DFT results

* Zr2Pt3Se10 (C2/m): r²SCAN+D3(BJ) length of lattice vector a 13.81 angstrom, b 3.738 angstrom, c-axis length 13.56 angstrom, density 7.408 g cm⁻³, mean NN distance 2.559 angstrom, conventional-cell β 94.01 °
* NaCl-type sodium hydride: DFT (PBEsol) length of lattice vector a 4.792 angstrom, density 1.448 g cm⁻³, mean NN distance 2.396 angstrom, mean bond length at the Na site for 6-fold coordination 2.396 angstrom [experiment: a = 4.89 Å (rock salt), density = 1.4 g/cm³ (rock-salt)]
* rhombohedral Ag5Al2 (R-3m, no. 166): DFT (r2SCAN) length of lattice vector a 2.907 angstrom, c-axis length 48.08 angstrom, density 8.396 g cm⁻³, mean NN distance 2.810 angstrom, separation of the closest pair of atoms 2.763 angstrom
* tetragonal WCo3 (I4/mmm, no. 139), point defect Ru_Co (site 3 of 3), 1 in 24: DFT (PBEsol) length of lattice vector a 3.561 angstrom, c-axis length 14.29 angstrom, average distance from the dopant site to its 12 nearest neighbors 2.554 angstrom, volume change per atom 1.091 %
* gallium antimonide (GaSb), point defect Li_Ga, 1 in 16: DFT (r2SCAN) length of lattice vector a 6.122 angstrom, average distance from the dopant site to its 4 nearest neighbors 2.618 angstrom, volume change per atom -0.363 %
* monoclinic Li2NbO3 (C2/m, no. 12), vanadium at the Nb position, 1 in 6: hybrid DFT (HSE06) length of lattice vector a 5.173 angstrom, b 8.820 angstrom, c-axis length 5.198 angstrom, average distance from the dopant site to its 6 nearest neighbors 2.021 angstrom, volume change per atom -1.226 %
* Pt2Bi3Te (P-3), Pd substituting for Pt (next to 6 Bi), 1 in 12: DFT (r2SCAN) length of lattice vector a 8.161 angstrom, c-axis length 5.628 angstrom, average distance from the dopant site to its 6 nearest neighbors 2.745 angstrom, volume change per atom 0.026 %
* cubic IrCoCuSi (F-43m, no. 216): DFT (r2SCAN) length of lattice vector a 5.723 angstrom
* zinc-blende beryllium telluride: DFT (r2SCAN) length of lattice vector a 5.663 angstrom, density 4.997 g cm⁻³, mean NN distance 2.452 angstrom, mean bond length at the Be site for 4-fold coordination 2.452 angstrom [experiment: a = 5.59 Å (zincblende), density = 5.09 g/cm³ (zincblende, calculated (X-ray) density)]
* Nb3W4Mo4 (C2/m): DFT (r2SCAN) length of lattice vector a 28.77 angstrom, b 4.509 angstrom, c-axis length 2.766 angstrom, density 12.96 g cm⁻³, mean NN distance 2.741 angstrom, conventional-cell β 93.77 °
* MgCdZn3Te5 (Imm2), Br substituting for Te (site 4 of 5), 10% Br: DFT (r2SCAN) length of lattice vector a 4.458 angstrom, b 4.455 angstrom, average distance from the dopant site to its 4 nearest neighbors 2.733 angstrom, volume change per atom 0.865 %
* cubic Fr2CoF6 (Fm-3m, no. 225): DFT (r2SCAN) length of lattice vector a 9.085 angstrom
* tetragonal TiMnRh2 (P4/mmm, no. 123), point defect Cu_Mn, 1 in 8: DFT (r2SCAN) length of lattice vector a 3.088 angstrom, c-axis length 6.023 angstrom, average distance from the dopant site to its 14 nearest neighbors 2.831 angstrom, volume change per atom -0.747 %
* CdHg2SSe2 (Cm), Cl substituting for S, 1 in 6: DFT (r2SCAN) length of lattice vector a 7.484 angstrom, b 12.98 angstrom, c-axis length 7.083 angstrom, average distance from the dopant site to its 4 nearest neighbors 2.895 angstrom, volume change per atom 2.033 %
* zircon-type ScVO4 (I41/amd), Zn substituting for V, 1 in 6: DFT (r2SCAN) length of lattice vector a 6.775 angstrom, c-axis length 6.222 angstrom, average distance from the dopant site to its 4 nearest neighbors 1.850 angstrom, volume change per atom 1.549 %
* orthorhombic strontium yttrium oxide (SrY2O4) (Cmcm, no. 63): DFT (r2SCAN) length of lattice vector a 3.363 angstrom, b 11.15 angstrom, c-axis length 11.10 angstrom